Computed values

Zr2Lu2O7 pyrochlore by r2SCAN+rVV10 → ΔHf -3.77 eV per atom
AuLiSb (space group P4_222, no. 93) by DFT (LDA) (remark: doubtful: it includes the strain energy of another functional's geometry) → ΔHf -0.21 eV per atom
TaSiGe2 (space group P-4m2, no. 115) by revPBE → ΔHf 0.68 eV per atom
PdPtSi2 (space group Pmc2_1, no. 26) by DFT-PBE → ΔHf -0.60 eV per atom
CuLiB2C2 (space group P-3m1, no. 164) by PET-OMat-S (machine-learned potential) → ΔHf -0.07 eV per atom
Zn6PbS7 (space group R3m, no. 160) by PET-OMat-S (machine-learned potential) → ΔHf -0.73 eV per atom
Co2Pd2GeSi3 (space group Pm, no. 6) by r2SCAN+rVV10 (remark: doubtful: it includes the strain energy of another functional's geometry) → ΔHf -0.41 eV per atom
TaW2CN2 (space group P-6m2) by DFT-PBE → ΔHf -0.54 eV per atom